Crystal	Space group	Functional	ΔH_f [eV atom⁻¹]
Ir3CoHf4Sb4	P-43m, no. 215	DFT-LDA	-0.89